{"compound": "amorphous InGaZnO4 (cooled at 3 K/ps)", "system": "In atom (bonded to 6 O; 2.71 Å from the defect) at interstitial H (charge -1; as a hydroxyl; nearest metals Zn at 2.5 Å, In at 2.6 Å, In at 2.7 Å, In at 2.7 Å and In at 2.7 Å)", "method": "r²SCAN", "remark": "such values missed their lab check, which had only other elements; a learned potential made the glass; metals trap two of the electrons, and in HSE06 such forms are almost never as stable as charge +1; includes a lasting rearrangement of the glass", "¹¹⁵In NQCC (C_Q) [MHz]": -233, "ηQ": 0.38}
{"compound": "gas-phase dissociative electron attachment e⁻ + Nb(SiMe3)F4 → NbF4 + SiMe3⁻", "method": "PBE0-D3(BJ)//ωB97X-D3(BJ)", "remark": "not checked against measurements", "thermochemical threshold Eth(0 K) [eV]": 1.23}
{"compound": "a-In-Ga-O (cation ratio In:Ga = 3:1)", "system": "O atom (bonded to 3 In; 1.79 Å from the defect) at interstitial H (charge -1; as a hydroxyl; nearest metals In at 2.5 Å, In at 2.6 Å, In at 2.8 Å, In at 3.0 Å and In at 3.3 Å)", "method": "HSE06 on r²SCAN geometries", "remark": "such values missed their lab check; a learned potential made the glass; it may ionize in a larger cell; metals trap two of the electrons, and in HSE06 such forms are almost never as stable as charge +1; the sign means little, as η is near 1", "NQCC C_Q for ¹⁷O [MHz]": -3.59}
{"compound": "aminated (001) surface of monoclinic HfO₂ with 3.8 bridging NH₂ and 3.8 bridging OH groups per nm²", "system": "C atom (in C4F5; bonded to 2 F and C; C-F 1.32 to 1.33 Å, C-C 1.34 Å) of reacted hexafluorobutadiene (split into C4F5 (on O) and F (on Hf)), surface concentration Γ = 0.95 nm⁻²", "method": "PBEsol ΔSCF on r²SCAN+rVV10 geometries", "remark": "its lab check passed, but had no case like this; the surface is metastable, as it has a lower form; other products may be lower", "C 1s binding energy (referenced to the vacuum level of the adsorbate-free surface, calibrated to one measured line) [eV]": 293.12}
{"compound": "a-In–Ga–Zn–O with cation ratio In:Ga:Zn = 1:1:4", "system": "O atom (bonded to 1 In, 1 Ga and 1 Zn at 1.88 to 2.16 Å), defect-free, melt-quenched sample 6", "method": "HSE06 on r²SCAN geometries", "remark": "such values missed their lab check; a learned potential made the glass", "NQCC C_Q for ¹⁷O [MHz]": 2.88}
{"compound": "H-passivated Si(111) (one H per top-layer Si)", "system": "recoil ejection of H from the surface, 4.932 eV recoil of the topmost H atom (1 H-Si bond to the surface) at 50° to the outward normal, random open azimuth, 1.15 nm² supercell, 0 K, one trajectory", "method": "r²SCAN molecular dynamics", "local magnetic moment in the atomic spheres of the H at 3.13 fs [μB]": 0.00, "local magnetic moment in the atomic spheres of the H at 8.26 fs [μB]": 0.33, "local magnetic moment in the atomic spheres of the H at 16.69 fs [μB]": 0.36, "local magnetic moment in the atomic spheres of the H at 27.03 fs [μB]": 0.38, "local magnetic moment in the atomic spheres of the H at 38.65 fs [μB]": 0.38, "local magnetic moment in the atomic spheres of the H at 50.87 fs [μB]": 0.38}
{"compound": "added fluorine atom in amorphous W₂N", "system": "one cell, deepest site, neighbors: W (2.14 Å), W (2.19 Å), W (2.46 Å), W (2.70 Å), ZPE excluded", "method": "r²SCAN", "remark": "not checked against measurements; a cell of the glass isn't fully settled; a most stable site has a host atom moved to another place, and a lower one may have been missed; a learned potential made the glass", "solution energy per atom at the most stable site relative to F₂ gas [eV]": -3.36}
{"compound": "a Ge dangling bond (backed by two Si and one Ge) near the interface of SiO2 on relaxed Si0.25Ge0.75(001)", "system": "0.9 Å into the Si0.25Ge0.75 from interface 1, total charge 0, reaction: Ge• + HCl → Ge-Cl + H", "method": "HSE", "remark": "one path at one site in one model; not checked against measurements", "ΔE_rxn (separated reactants → separated products) [eV]": 1.14}
{"compound": "clean Ru(101̄0) surface after uptake of 6.5 Br atoms/nm²", "system": "reaction HBr(g) → Br(surface) + 1/2 H2(g), surface area of 0.92 nm² per cell", "method": "rev-vdW-DF2//r²SCAN+rVV10", "remark": "r2SCAN+rVV10 missed its lab check; r2SCAN+rVV10's magnetism here may be an artefact", "average reaction energy from zero to this coverage [eV]": -1.87}
{"compound": "the reaction Al(CH3CH(CH2)CH3)3(g) + 1/2 [Cu(iPr-amd)]2(g) → CuAl(s) + HiPr-amd(g) + 3 CH3C(CH2)CH3(g) + H2(g)", "system": "HiPr-amd: N,N'-diisopropylacetamidine, iPr-amd: N,N'-diisopropylacetamidinate", "method": "RPBE//rev-vdW-DF2", "remark": "this method missed its lab check, putting depositions too far uphill", "electronic reaction energy ΔEr [eV]": 0.11, "reaction free energy at 200 °C with each gas at 1 bar [eV]": -2.87, "reaction free energy at 300 °C with each gas at 1 bar [eV]": -3.42, "reaction free energy at 400 °C with each gas at 1 bar [eV]": -3.97}
{"compound": "fluorinated rutile GeO₂(110) with 5.6 terminal and 5.6 bridging F per nm²", "system": "etch step *GeF + HF(g) → *GeF-F + H (on 1 O) (HF splitting its H-F bond), simulation cell of 1.07 nm²", "method": "HSE06-D3(BJ)//r²SCAN+rVV10", "remark": "not checked against measurements; other bonds change too; sensitive to the slab's thickness", "energy of the product state with respect to the non-interacting reactants [eV]": 1.26}
{"compound": "gaseous Fe(dmbd)", "system": "name: (2,3-dimethylbutadiene)iron", "method": "G0W0@ωB97X-D3(BJ)//ωB97X-D3(BJ)", "remark": "not checked against measurements", "ionization energy of occupied level 13, counted from the highest, degenerate levels grouped [eV]": 12.2, "ionization energy of occupied level 14, counted from the highest, degenerate levels grouped [eV]": 12.3, "ionization energy of occupied level 15, counted from the highest, degenerate levels grouped [eV]": 12.3, "ionization energy of occupied level 16, counted from the highest, degenerate levels grouped [eV]": 13.2, "ionization energy of occupied level 17, counted from the highest, degenerate levels grouped [eV]": 13.3, "ionization energy of occupied level 18, counted from the highest, degenerate levels grouped [eV]": 13.3}
{"compound": "a-Ga-Zn-O (cation ratio Ga:Zn = 5:1)", "system": "Ga atom (bonded to 4 O at 1.80 to 1.89 Å) (the highest in coupling of 3 such), defect-free, melt-quenched sample 7", "method": "HSE06 on r²SCAN geometries", "remark": "such values missed their lab check; a learned potential made the glass", "⁷¹Ga quadrupolar coupling constant C_Q [MHz]": 31.0}
{"compound": "a Si vacancy with added 3 H near the interface of SiO2 on 4H-SiC(11-20)", "system": "2.3 Å into the 4H-SiC from interface 1", "method": "r²SCAN", "remark": "one site in one model; the defect moves or rebonds away from this site; a broken-symmetry spin state; not checked against measurements", "E_bind(3 H) referenced to free atoms, positive for binding, q = 0 for both initial and final states [eV]": 11.28}
{"compound": "NbLiO₃", "space_group": "R3c", "system": "cleavage on the (10-10) plane, LiNbO3-type structure, a corrugated cut whose sides interlock by 0.24 Å, with O outermost on one side and Li and O on the other", "method": "r²SCAN+rVV10 on r²SCAN geometries", "remark": "not checked against measurements", "peak cohesive stress in unrelaxed cleavage, approximated by the stress at r2SCAN's peak-stress opening [GPa]": 37.6}
{"compound": "4H-SiC", "system": "pair made of silicon-site scandium and a silicon antisite on the carbon site, 4H polytype, charge 0, spin 1/2, on the quasi-cubic site of C and the quasi-cubic site of Si, about C3v symmetry, nucleus: C with 3 Si at 1.82 to 1.86 Å and 1 Sc at 2.07 Å, 3.22 Å from the atom with the most spin, mean of 3 alike", "method": "DD-PBE0 on HSE06 geometries", "A_iso(¹³C) [MHz]": 6.84, "b(¹³C) (where A∥ = a + 2b) [MHz]": 3.27, "atomic spin population (Voronoi partitioning) [electrons]": 0.031}
{"compound": "freestanding (110)-oriented rutile SnO₂ (P42/mnm) film 6 cation layers thick", "system": "pristine surface, (2×1) cell", "method": "r²SCAN+rVV10", "remark": "this method missed its lab check", "cation interlayer relaxation Δd_1,2 vs. bulk (counted from the surface inward, top and bottom averaged) [%]": 1.2, "cation interlayer relaxation Δd_2,3 vs. bulk (counted from the surface inward, top and bottom averaged) [%]": -0.1, "cation interlayer relaxation Δd_3,4 vs. bulk (counted from the surface inward, top and bottom averaged) [%]": -0.1}
{"compound": "Cu", "space_group": "Fm3̄m", "system": "solute Co on the (111) surface, Co substituting for a surface-layer Cu atom at the foot of the close-packed B-type step (triangular microfacet) on unreconstructed vicinal (332), terrace width 11.7 Å, one Co per 7.6 Å of step", "method": "GGA-PBEsol", "Co site moment, m(Co) [μB]": 1.1}
{"compound": "Sc₂O₃ (bixbyite), (111) surface, no adsorbates", "system": "ligand transfer O* + SOCl2 → O-SOCl* + Cl*, which hands Cl to a top Sc atom (originally bonded to 5 O), surface area of 1.67 nm² per cell", "method": "transition-state theory on RPBE//r²SCAN+rVV10", "remark": "not checked against measurements; the ligand ends on another atom", "log10 of the rate of passing over the activation barrier in s⁻¹ per available site, gas reactant at 1 Torr, 150 °C": -7.7, "log10 of the rate of passing over the activation barrier in s⁻¹ per available site, gas reactant at 1 Torr, 250 °C": -6.1, "log10 of the rate of passing over the activation barrier in s⁻¹ per available site, gas reactant at 1 Torr, 350 °C": -5.0}
{"compound": "a-In-Ga-O (cation ratio In:Ga = 1:5)", "system": "O atom (bonded to 1 In and 2 Ga; 3.26 Å from the defect) at interstitial H (charge -1; as a hydroxyl; nearest metals Ga at 2.6 Å, In at 2.7 Å, Ga at 2.8 Å, Ga at 2.9 Å and Ga at 3.2 Å)", "method": "r²SCAN", "remark": "not checked against measurements; a learned potential made the glass; metals trap two of the electrons, and in HSE06 such forms are almost never as stable as charge +1; includes a lasting rearrangement of the glass; without the cell's charged background, about 0.2 eV higher per unit of positive charge; with the core hole its sign may differ", "O 1s XPS binding energy shift (initial-state approximation) referenced to the mean of all O sites in the defect-free film [eV]": -0.71, "O 1s binding energy shift without final-state effects, relative to the same atom in the absence of the defect [eV]": -0.05}
{"compound": "GaSb", "space_group": "F4̄3m", "system": "interstitial O at the Ga core of the 90° Shockley partial, Burgers vector 1/6⟨112⟩, line along ⟨110⟩, glide plane (111), core structure: glide set, with the double-period reconstruction, one defect per 17.3 Å of line", "method": "HSE06 on r²SCAN geometries", "remark": "the same calculation in r2SCAN missed its lab check in Si; an electronic state is unsure", "binding energy to the dislocation in charge state 0 (positive = attractive) [eV]": 1.08}
{"compound": "SnSSe (S-Sn-Se upward) stacked on GaSe in the AbbA CbA configuration", "system": "stacking notation starts at the bottom, capitals mark anions, common in-plane lattice imposed on the layers", "method": "DFT-LDA", "remark": "not checked against measurements", "valence band edge referenced to the upper vacuum level [eV]": -5.700, "CBM energy referenced to the top-surface vacuum level [eV]": -5.283}
{"compound": "monoclinic HfO₂(010) sandwiched between Mo(110) electrodes with 5.6 additional O atoms/nm²", "system": "Mo atom (bonded to 1 Si at 2.47 Å and 12 Mo at 2.62 to 3.15 Å; bonded to the added Si; 2.3 Å into the electrode from the electrode's outer plane) at Si on Mo's site (0.4 Å into the electrode from the electrode's outer plane) in a stack", "method": "r²SCAN ΔSCF", "remark": "atoms' shifts narrowly missed their lab check; one small model of the interface; includes a wider rearrangement of the stack", "Mo 3d binding energy shift with respect to the same atom without the defect [eV]": -0.16}
{"compound": "gaseous MoClBr", "system": "name: bromochloromolybdenum", "method": "binary-encounter-Bethe (BEB) theory on G0W0 levels//ωB97X-D3(BJ)", "remark": "not checked against measurements", "total electron ionization cross section at 70 eV [Å²]": 13.6, "total electron ionization cross section at 100 eV [Å²]": 12.9, "total electron ionization cross section at 200 eV [Å²]": 9.85, "total electron ionization cross section at 500 eV [Å²]": 5.63, "total electron ionization cross section at 1000 eV [Å²]": 3.37}
{"compound": "clean Ir(111) surface after uptake of 23.6 O atoms/nm²", "system": "reaction H2O(g) → O(surface) + H2(g), surface area of 0.76 nm² per cell", "method": "r²SCAN+rVV10", "remark": "this method missed its lab check; a rebuilt layer, which a real surface needn't reach; r2SCAN+rVV10's magnetism here may be an artefact", "average reaction energy from zero to this coverage [eV]": 1.31}
{"compound": "(111) face of bare aluminum", "system": "ordered monolayer of the carboxylic acid C12H24O2 (R-COOH → RCOO* + ½ H2, R = undecyl), molecular coverage 4.15 nm⁻², 2 per periodic cell", "method": "BEEF-vdW on rev-vdW-DF2 geometries", "remark": "not checked against measurements; a thicker slab binds a little more weakly", "energy of reaction per attached molecule starting from the unfunctionalised substrate and the gas (negative if downhill) [eV]": -2.34}
{"compound": "the reaction Co(tmeda)Cl2* → CoCl2* + tmeda* on Co/Si-terminated CoSi(100) precovered with 6.4 Cl per nm²", "system": "1.56 nm² cell, tmeda: tetramethylethylenediamine", "method": "RPBE//rev-vdW-DF2", "remark": "the barrier may be far too high, as the path may not begin at the reactant's lowest pose; only an estimate, as no saddle converged; the reactant is unbound in this method, so this means little", "activation energy (Ea) relative to the adsorbed reactant state [eV]": 0.87}
{"compound": "a-In–Ga–Zn–O with cation ratio In:Ga:Zn = 2:1:3", "system": "O atom (bonded to 1 In, 1 Ga and 1 Zn; to 1 In, 1 Ga and 2 Zn without the defect; 3.71 Å from the defect) at an O vacancy (charge 0; the missing O was bonded to 1 In, 1 Ga and 2 Zn; nearest metals Zn at 1.6 Å, Zn at 1.6 Å, In at 2.0 Å, Ga at 2.3 Å and Zn at 3.3 Å)", "method": "LAK on r²SCAN geometries", "remark": "such values missed their lab check; a learned potential made the glass", "NQCC C_Q for ¹⁷O [MHz]": 2.56}
{"compound": "A-La₂O₃", "system": "lanthanum-site tin, charge 0, spin 1/2, about C3v symmetry, nucleus: O with 4 La at 2.36 to 2.47 Å, 3.95 Å from the atom with the most spin", "method": "HSE", "remark": "this charge is never the stable one", "oxygen-17 hyperfine interaction tensor eigenvalue closest to zero [MHz]": -1.32, "¹⁷O HFC principal value Aii (second largest in magnitude) [MHz]": -1.32, "principal component of A(¹⁷O) with the largest absolute value [MHz]": -6.39, "core spin-polarisation contribution to A_iso(¹⁷O) [MHz]": 1.30}
{"compound": "InP", "system": "indium-site niobium, M_tot = 0 μ_B at q = +2, M_tot = 1 μ_B at q = +1", "method": "DD-r²SCAN", "remark": "such values missed their lab check", "PL band width W(0 K) for electron capture by the +2 state [eV]": 0.15}
{"compound": "Si_Ta substitutional defect in amorphous TaB₂", "system": "averaged over the different sites", "method": "PBEsol on r²SCAN geometries", "remark": "not checked against measurements; a learned potential made the glass", "substitution energy with bulk Si and bulk Ta as reference states [eV]": 2.91}
{"compound": "an O vacancy with added 2 H near the interface of Si4O5N2 on Si(001)", "system": "4.7 Å into the amorphous Si4O5N2 from interface 1", "method": "r²SCAN", "remark": "one site in one model; shallow levels aren't counted; its depth differs with its charge", "Fermi-level-independent charge state within the band gap of Si [e]": 0.00}